Simulation summary

[r2SCAN] Ba₃H₇Re [P6₃/mmc]: calculated energy gap = 0.4 eV
[PBEsol] HfZr3S8 [Pmmm]: calculated energy gap = 0.0 eV
[PBE] Cd3SSeTe [P3m1] (remark: doubtful: the gap is so narrow that the bands may be crossed or inverted): calculated energy gap = 0.0 eV
[PBEsol] AlInN₆Sc₃Y [Pmm2]: calculated energy gap = 0.7 eV
[PBE] In₄Ni [Ccce]: calculated energy gap = 0.0 eV
[HSEsol] Br₃Cu₂Tl [Cmcm], lattice parameters set to CsCu₂Br₃ values: calculated energy gap = 2.8 eV
[GFN1-xTB (tight binding)] B8N7P [Fmm2]: calculated energy gap = 1.7 eV
[vdW-DF-cx] Te-I: calculated energy gap = 0.0 eV; vs experimental value: band gap = 0.33 eV (0 K)